Calculated properties

When WO3 (monoclinic) is measured, the band gap is 2.6 eV (approximate value).
Task: estimate the r2SCAN meta-GGA result for tungsten(VI) oxide (WO3) (Cmcm, no. 63).
Answer: theoretical bandgap 1.27 eV

Task: estimate the r2SCAN meta-GGA result for Ba4Hf3PoO12 (I4/m, no. 87).
Answer: theoretical bandgap 3.16 eV

Q: What does HSE06 hybrid DFT give for the calcium yttrium selenide CaY2Se4 (P2/m, no. 10)?
A: The theoretical bandgap is 1.93 eV.

Q: What does r2SCAN meta-GGA give for the potassium thorium oxide K2ThO3 (C2/c, no. 15)?
A: The theoretical bandgap is 4.36 eV.